Computed values

Ru2NbAl [Fm-3m], averaged over orientations, single crystal with fully diffuse surfaces by PBEsol + a Boltzmann size-effect model (remark: not checked against measurements; its bulk resistivity comes from a calculation that missed its lab check; it has a gap in HSE06, so may be no metal) -> electrical resistivity as a 5 nm thin film at 295 K 101 uOhm cm, electrical resistivity as a 10 nm thin film at 295 K 67.6 uOhm cm, electrical resistivity as a 20 nm thin film at 295 K 48.5 uOhm cm, electrical resistivity as a 50 nm thin film at 295 K 35.6 uOhm cm
densified amorphous SiO2, one Cl2 molecule, at one cell's bottleneck, in a ring of 9 Si and 9 O atoms, centred 1.83 Å from the nearest atom of the undisturbed glass, closest contact Cl to O 2.48 Å, at the transition state by r2SCAN+rVV10 (remark: the glass is a bond-switching model; for the intact gas, which may also react with the glass) -> overall charge on the molecule by Bader partitioning -0.04 e, internuclear distance of the molecule's bond 1.981 Å, largest atomic displacement u<sub>max</sub> (glass atoms only) 0.69 Å, ΔE<sub>strain</sub> of the amorphous host 2.10 eV
the reaction NH3* + I* → NH2* + HI* on Si-terminated CoSi2(111) by harmonic transition-state theory on optB88-vdW//rev-vdW-DF2 (remark: the same calculation in rev-vdW-DF2 missed its lab check on barriers) -> log10 of the forward rate constant in s⁻¹ at 200 °C, per site at unit coverages -0.8, log10 of the forward rate constant in s⁻¹ at 300 °C, per site at unit coverages 1.5, log10 of the forward rate constant in s⁻¹ at 400 °C, per site at unit coverages 3.2, log10 of the reverse rate constant in s⁻¹ at 300 °C, per site at unit coverages 9.6
gaseous XeF4, name: xenon tetrafluoride by PBE0-D3(BJ)//ωB97X-D3(BJ) (remark: not checked against measurements) -> vertical IP 12.86 eV, adiabatic IE 12.39 eV, vertical electron affinity EA_v 1.53 eV, electron affinity E(optimized neutral) − E(optimized anion) 3.37 eV, negative-ion vertical detachment energy 4.77 eV
interstitial hydrogen in amorphous indium gallium zinc oxide (In:Ga:Zn = 10:1:1), 177-atom supercell, sample 5 by DD-PBE0 (remark: a learned potential made the glass; the activation energy is too high, to judge by measurements) -> long-range migration barrier from the lowest-energy site, charge state +1 1.51 eV
beta-NbPt<sub>3</sub>, r2SCAN-relaxed structure, a < b < c by r2SCAN with spin–orbit coupling + Boltzmann transport with a constant mean free path (remark: not checked against measurements) -> orbital magnetoresistance with the field perpendicular to the current (three-axis average, field × mean free path = 100 T nm) 1.4 %, orbital magnetoresistance with the field perpendicular to the current (three-axis average, field × mean free path = 1000 T nm) 49 %, orbital LMR at B × MFP = 100 T nm (mean of three axes) 0.63 %, orbital LMR at B × MFP = 1000 T nm (mean of three axes) 19 %
reaction of the OH⁻ anion with Si(OH)<sub>3</sub>–OSi(OH)<sub>3</sub> (model compound for SiO<sub>2</sub>) that cleaves the Si–O linkage in water, 1 further explicit water, etchant at 1 mol/L, associative path by r2SCAN-D4/SMD//B3LYP-D4 (remark: this method missed its lab check; with so few waters the separated reactants lie too high, so the etchant seems too reactive) -> Gibbs free energy barrier at 25 °C (largest rise from the reactants or any preceding minimum) 54.4 kJ mol⁻¹, log₁₀(k<sub>TST</sub>/s⁻¹) per bond (25 °C, [etchant] = 1 M) 3.3
bare W(110) surface, Mo(CO)6 adsorbed on a full inhibitor layer of butyl(dimethylamino)dimethylsilane (bound by SiMe2(nBu)(NMe2) → SiC8H20N* + ½ H2; 2.0 per nm²), less one molecule per cell,, in-plane cell area 1.48 nm², pressure of the gas 10 Pa by transition-state theory on r2SCAN+rVV10 (remark: not checked against measurements; its electronic state is in doubt; with estimated vibrations) -> log10 θ<sub>mol</sub>,eq (fractional, non-reactive) at 250 °C -7.6
second transition state in the aqueous cleavage of the Si-Si bond of SiH2(OH)-SiF3 (a cluster model of silicon) by OH⁻, 3 further explicit waters, etchant at 1 mol/L, associative path; at this point: Si-Si breaks by ωB97M-V/SMD//B3LYP-D4 -> Wiberg bond index of the Si–Si bond to the leaving group 0.49, charge of the central Si in Knizia's intrinsic atomic orbital scheme 1.17 e, leaving-silicon IAO charge 1.23 e
m-HfO<sub>2</sub>, point defect B<sub>i</sub>, charge -2, spin 1/2, about C1 symmetry, nucleus: Hf with 7 O at 2.05 to 2.24 Å, 4.72 Å from the atom with the most spin by hybrid DFT (HSE06) (remark: hardly checked against measurements for such a metal; this charge is never the stable one; the orbital term is left out, and may be large; the isotropic part lacks core polarization) -> principal component of A(¹⁷⁷Hf) with the smallest absolute value 18.3 MHz, ¹⁷⁷Hf HFC principal value A<sub>ii</sub> (second largest in magnitude) 18.9 MHz, largest-magnitude principal value of the ¹⁷⁷Hf hyperfine tensor 22.6 MHz
diamond cubic Si [Fd-3m, No. 227], point defect Ta<sub>i</sub>, charge +2, spin 3/2, about Td symmetry, nucleus: Si with 4 Si at 2.35 to 2.36 Å, 4.54 Å from the atom with the most spin, mean of 12 alike by hybrid DFT (HSE06) (remark: sensitive to the k-mesh; the isotropic part lacks core polarization) -> eigenvalue of A(²⁹Si) closest to zero -1.64 MHz, intermediate-magnitude principal value of the ²⁹Si hyperfine tensor -1.88 MHz, ²⁹Si A-tensor eigenvalue of greatest magnitude -2.08 MHz
HF-assisted hydrolysis of the Si–N bond in the silicon nitride cluster model Si(NH<sub>2</sub>)<sub>2</sub>F-NHSiH<sub>3</sub> in aqueous solution, associative pathway, 3 additional explicit waters, etchant concentration 1 mol/L by r2SCAN-D4/SMD//B3LYP-D4 (remark: this method missed its lab check) -> reactant-complex free energy at 25 °C, referenced to the free reactants 10.9 kJ mol⁻¹, activation free energy from the separated reactants to the first transition state (Si–O bond formation) at 25 °C 25.4 kJ mol⁻¹, ΔG(INT1, adduct) at 25 °C relative to separated reactants -10.4 kJ mol⁻¹, G(TS2, 3 H transfers) − G(separated reactants) at 25 °C 9.7 kJ mol⁻¹, relative free energy at 25 °C of the adduct formed as the second intermediate, with the sum of the isolated reactants set to zero -26.1 kJ mol⁻¹, G(TS3, 2 H transfers) − ΣG(isolated reactants) at 25 °C -26.4 kJ mol⁻¹